First-principles data

## amorphous InGaZnO_x (In/Ga/Zn molar ratio 2/3/1), Ga atom (bonded to 5 O at 1.86 to 2.03 Å), pristine structure from quench run 3
r²SCAN results
remark: such values missed their lab check; a learned potential made the glass
quadrupole coupling C_Q of ⁷¹Ga: -11.5 MHz
field-gradient asymmetry η: 0.85

## amorphous InGaZnO_x (In/Ga/Zn molar ratio 10/1/1), Ga atom (bonded to 4 O; 3.20 Å from the defect) at interstitial H (charge -1; as a hydroxyl; nearest metals In at 2.7 Å, In at 2.8 Å, In at 2.8 Å, In at 3.0 Å and In at 3.0 Å)
LAK on r2SCAN geometries results
remark: such values missed their lab check; a learned potential made the glass; metals trap two of the electrons, and in HSE06 such forms are almost never as stable as charge +1; includes a lasting rearrangement of the glass; the sign means little, as η is near 1
quadrupole coupling C_Q of ⁷¹Ga: -14.9 MHz

## amorphous InGaZnO_x (In/Ga/Zn molar ratio 1/1/2), Ga atom (bonded to 4 O; 3.67 Å from the defect) at interstitial H (charge -1; as H on metal; nearest metals Zn at 1.8 Å, Zn at 1.8 Å, Zn at 2.5 Å, Zn at 2.7 Å and In at 3.0 Å)
HSE06 on r2SCAN geometries results
remark: such values missed their lab check; a learned potential made the glass; usually not the lowest form at this charge
quadrupole coupling C_Q of ⁷¹Ga: 16.6 MHz

## amorphous ternary oxide containing gallium and zinc in a mole ratio of 5 to 1, Ga atom (bonded to 5 O; 2.77 Å from the defect) at interstitial H (charge -1; as H on metal; nearest metals Ga at 1.6 Å, Ga at 1.7 Å, Ga at 2.8 Å, Ga at 3.0 Å and Ga at 3.1 Å)
LAK on r2SCAN geometries results
remark: such values missed their lab check; a learned potential made the glass; usually not the lowest form at this charge
quadrupole coupling C_Q of ⁷¹Ga: -10.9 MHz

## amorphous ternary oxide containing indium and gallium in a mole ratio of 1 to 2, Ga atom (bonded to 4 O; 3.70 Å from the defect) at an O vacancy holding two H (charge 0; as two H on metals; the missing O was bonded to 3 Ga; nearest metals Ga at 1.9 Å, Ga at 2.3 Å, Ga at 2.7 Å, Ga at 3.0 Å and Ga at 3.3 Å)
HSE06 on r2SCAN geometries results
remark: such values missed their lab check; a learned potential made the glass; includes a lasting rearrangement of the glass
quadrupole coupling C_Q of ⁷¹Ga: -14.8 MHz

## Ga2O3 in the amorphous state, Ga atom (bonded to 4 O at 1.81 to 1.86 Å), pristine structure from quench run 8
r²SCAN results
remark: such values missed their lab check; a learned potential made the glass
quadrupole coupling C_Q of ⁷¹Ga: -14.4 MHz
field-gradient asymmetry η: 0.26

## amorphous Ga-Zn oxide (Ga:Zn = 2:1), Ga atom (bonded to 4 O; 2.41 Å from the defect) at interstitial H (charge +1; as a hydroxyl; nearest metals Ga at 2.4 Å, Zn at 2.4 Å, Ga at 2.6 Å, Ga at 3.1 Å and Ga at 3.3 Å)
LAK on r2SCAN geometries results
remark: such values missed their lab check; a learned potential made the glass
quadrupole coupling C_Q of ⁷¹Ga: -22.2 MHz

## amorphous In-Ga-Zn oxide (In:Ga:Zn = 3:2:1), Ga atom (bonded to 4 O; 3.06 Å from the defect) at interstitial H (charge -1; as H on metal; nearest metals Zn at 1.6 Å, In at 1.9 Å, In at 2.8 Å, Ga at 3.1 Å and In at 3.4 Å)
HSE06 on r2SCAN geometries results
remark: such values missed their lab check; a learned potential made the glass; usually not the lowest form at this charge; includes a lasting rearrangement of the glass
quadrupole coupling C_Q of ⁷¹Ga: -13.7 MHz

## amorphous InGaZnO_x (In/Ga/Zn molar ratio 1/2/1), Ga atom (bonded to 4 O; 3.10 Å from the defect) at an O vacancy (charge +2; the missing O was bonded to 2 Ga and 1 Zn; nearest metals Ga at 2.5 Å, Zn at 2.7 Å, Ga at 2.7 Å, Ga at 2.9 Å and Ga at 3.1 Å)
r²SCAN results
remark: such values missed their lab check; a learned potential made the glass
quadrupole coupling C_Q of ⁷¹Ga: 10.2 MHz
field-gradient asymmetry η: 0.40

## amorphous InGaZnO_x (In/Ga/Zn molar ratio 2/1/3), Ga atom (bonded to 4 O at 1.82 to 1.92 Å), pristine structure from quench run 7
HSE06 on r2SCAN geometries results
remark: such values missed their lab check; a learned potential made the glass
quadrupole coupling C_Q of ⁷¹Ga: 21.8 MHz

## amorphous InGaZnO_x (In/Ga/Zn molar ratio 1/4/1), Ga atom (bonded to 5 O; to 6 O without the defect; 2.18 Å from the defect) at an O vacancy holding one H (charge -1; as H on metal; the missing O was bonded to 1 In, 1 Ga and 2 Zn; nearest metals Zn at 1.9 Å, Zn at 2.0 Å, Ga at 2.2 Å, In at 2.2 Å and Ga at 3.4 Å)
r²SCAN results
remark: such values missed their lab check; a learned potential made the glass; metals trap two of the electrons, and in HSE06 such forms are almost never as stable as charge +1; includes a lasting rearrangement of the glass
quadrupole coupling C_Q of ⁷¹Ga: 18.7 MHz
field-gradient asymmetry η: 0.56

## amorphous InGaZnO4, Ga atom (with a share of the trapped electrons; neighbours O at 1.91, 1.98 and 1.98 Å; nearest metal Ga at 2.54 Å; 1.79 Å from the defect) at an O vacancy holding one H (charge -1; as H on metal; the missing O was bonded to 1 In and 2 Ga; nearest metals Ga at 1.7 Å, Ga at 1.8 Å, In at 2.4 Å, Zn at 2.8 Å and Zn at 3.2 Å)
r²SCAN results
remark: such values missed their lab check; a learned potential made the glass; metals trap two of the electrons, and in HSE06 such forms are almost never as stable as charge +1
quadrupole coupling C_Q of ⁷¹Ga: -27.7 MHz
field-gradient asymmetry η: 0.39

## amorphous ternary oxide containing gallium and zinc in a mole ratio of 1 to 1, Ga atom (bonded to 5 O; 3.01 Å from the defect) at interstitial H (charge -1; as a hydroxyl; nearest metals Zn at 2.5 Å, Ga at 2.6 Å, Ga at 2.6 Å, Zn at 2.7 Å and Zn at 2.9 Å)
LAK on r2SCAN geometries results
remark: such values missed their lab check; a learned potential made the glass; metals trap two of the electrons
quadrupole coupling C_Q of ⁷¹Ga: 18.7 MHz

## amorphous ternary oxide containing gallium and zinc in a mole ratio of 1 to 2, Ga atom (bonded to 5 O; 3.85 Å from the defect) at an O vacancy (charge 0; the missing O was bonded to 2 Ga and 1 Zn; nearest metals Zn at 1.5 Å, Ga at 1.9 Å, Ga at 2.4 Å, Zn at 3.2 Å and Zn at 3.4 Å)
r²SCAN results
remark: such values missed their lab check; a learned potential made the glass
quadrupole coupling C_Q of ⁷¹Ga: -15.4 MHz
field-gradient asymmetry η: 0.87

## amorphous InGaZnO_x (In/Ga/Zn molar ratio 1/3/2), Ga atom (neighbours O at 1.86, 1.89 and 1.94 Å; H at 1.57 Å; nearest metal Ga at 2.78 Å; 1.57 Å from the defect) at an O vacancy holding one H (charge +1; as H on metal; the missing O was bonded to 2 Ga and 1 Zn; nearest metals Ga at 1.8 Å, Zn at 2.0 Å, Ga at 2.8 Å, Zn at 3.3 Å and Ga at 3.5 Å)
LAK on r2SCAN geometries results
remark: such values missed their lab check; a learned potential made the glass; includes a lasting rearrangement of the glass; the sign means little, as η is near 1
quadrupole coupling C_Q of ⁷¹Ga: -22.5 MHz
field-gradient asymmetry η: 0.91

## amorphous ternary oxide containing indium and gallium in a mole ratio of 3 to 1, Ga atom (neighbours O at 1.87, 1.93, 1.96 and 1.96 Å; H at 1.73 Å; nearest metal Ga at 3.03 Å; 1.72 Å from the defect) at interstitial H (charge -1; as H on metal; nearest metals Ga at 1.7 Å, In at 2.3 Å, Ga at 2.9 Å, Ga at 3.2 Å and In at 3.3 Å)
HSE06 on r2SCAN geometries results
remark: such values missed their lab check; a learned potential made the glass; usually not the lowest form at this charge
quadrupole coupling C_Q of ⁷¹Ga: 25.9 MHz
field-gradient asymmetry η: 0.26

## amorphous ternary oxide containing indium and gallium in a mole ratio of 2 to 1, Ga atom (neighbours O at 1.80, 1.86, 1.88 and 1.89 Å; nearest metal In at 2.98 Å; 2.52 Å from the defect) at an O vacancy (charge +2; the missing O was bonded to 3 Ga; nearest metals Ga at 2.2 Å, Ga at 2.5 Å, Ga at 2.6 Å, Ga at 2.8 Å and Ga at 3.1 Å)
r²SCAN results
remark: such values missed their lab check; a learned potential made the glass; the structure isn't a minimum in HSE06
quadrupole coupling C_Q of ⁷¹Ga: 22.9 MHz
field-gradient asymmetry η: 0.65

## amorphous In-Ga-Zn oxide (In:Ga:Zn = 1:1:4), Ga atom (bonded to 5 O; 3.84 Å from the defect) at an O vacancy (charge 0; the missing O was bonded to 4 Zn; nearest metals Zn at 1.6 Å, Zn at 1.7 Å, Zn at 1.8 Å, Zn at 1.8 Å and Ga at 3.5 Å)
r²SCAN results
remark: such values missed their lab check; a learned potential made the glass
quadrupole coupling C_Q of ⁷¹Ga: -23.2 MHz
field-gradient asymmetry η: 0.39

## amorphous InGaZnO_x (In/Ga/Zn molar ratio 1/3/6), Ga atom (bonded to 4 O at 1.80 to 1.87 Å), pristine structure from quench run 8
HSE06 on r2SCAN geometries results
remark: such values missed their lab check; a learned potential made the glass
quadrupole coupling C_Q of ⁷¹Ga: 27.0 MHz

## amorphous In-Ga-Zn oxide (In:Ga:Zn = 2:1:1), Ga atom (with a share of the trapped electrons; neighbours O at 1.88, 1.92 and 1.99 Å; nearest metal Zn at 2.55 Å; 1.58 Å from the defect) at an O vacancy with one H 3.1 Å away (charge -1; as H on metal; the missing O was bonded to 1 Ga and 2 Zn; the metals nearest to the vacant site are Zn at 1.6 Å, Ga at 1.6 Å, Zn at 2.2 Å, Zn at 2.6 Å and In at 3.3 Å)
r²SCAN results
remark: such values missed their lab check; a learned potential made the glass; the structure isn't a minimum in HSE06; it may ionize in a larger cell; metals trap two of the electrons, and in HSE06 such forms are almost never as stable as charge +1
quadrupole coupling C_Q of ⁷¹Ga: -19.1 MHz
field-gradient asymmetry η: 0.83

## amorphous ternary oxide containing indium and gallium in a mole ratio of 1 to 1, Ga atom (bonded to 4 O; 3.92 Å from the defect) at interstitial H (charge -1; as H on metal; nearest metals Ga at 1.5 Å, In at 2.0 Å, In at 2.8 Å, Ga at 3.1 Å and In at 3.5 Å)
LAK on r2SCAN geometries results
remark: such values missed their lab check; a learned potential made the glass; usually not the lowest form at this charge
quadrupole coupling C_Q of ⁷¹Ga: 16.5 MHz

## amorphous ternary oxide containing gallium and zinc in a mole ratio of 1 to 5, Ga atom (bonded to 4 O at 1.79 to 1.90 Å), pristine structure from quench run 4
HSE06 on r2SCAN geometries results
remark: such values missed their lab check; a learned potential made the glass
quadrupole coupling C_Q of ⁷¹Ga: -20.6 MHz

## amorphous InGaZnO_x (In/Ga/Zn molar ratio 5/1/3), Ga atom (bonded to 4 O; 3.26 Å from the defect) at an O vacancy (charge 0; the missing O was bonded to 2 In, 1 Ga and 1 Zn; nearest metals In at 1.7 Å, In at 1.9 Å, Zn at 2.6 Å, Ga at 3.2 Å and Ga at 3.3 Å)
HSE06 on r2SCAN geometries results
remark: such values missed their lab check; a learned potential made the glass
quadrupole coupling C_Q of ⁷¹Ga: 21.8 MHz

## amorphous ternary oxide containing indium and gallium in a mole ratio of 1 to 5, Ga atom (bonded to 4 O; 3.65 Å from the defect) at interstitial H (charge -1; as H on metal; nearest metals Ga at 1.6 Å, In at 2.3 Å, Ga at 3.0 Å, In at 3.1 Å and Ga at 3.2 Å)
HSE06 on r2SCAN geometries results
remark: such values missed their lab check; a learned potential made the glass; usually not the lowest form at this charge
quadrupole coupling C_Q of ⁷¹Ga: -19.0 MHz